[r2SCAN] RhTa5 in C2/m: permittivity at 633 nm (ε1) = -8.7, permittivity at 633 nm (ε2) = 30
[r2SCAN] TbOs2 in P63/mmc: permittivity at 633 nm (ε1) = -2.9, permittivity at 633 nm (ε2) = 37
[r2SCAN] Al4AuCu15 in P4/mmm: permittivity at 633 nm (ε1) = -13, permittivity at 633 nm (ε2) = 4.4
[r2SCAN] Al2Mn in Pnma: permittivity at 633 nm (ε1) = 3.9, permittivity at 633 nm (ε2) = 25
[r2SCAN] Ti5Si2Sb2 in Cmce: permittivity at 633 nm (ε1) = 3.1, permittivity at 633 nm (ε2) = 15
[r2SCAN] Ti6C2O3N in C2/m: permittivity at 633 nm (ε1) = -3.8, permittivity at 633 nm (ε2) = 14
[r2SCAN] InAg2Ce in Fm-3m: permittivity at 633 nm (ε1) = -5.3, permittivity at 633 nm (ε2) = 11
[r2SCAN] Co2La3Si2N3 in I4/mmm: permittivity at 633 nm (ε1) = 8.2, permittivity at 633 nm (ε2) = 9.8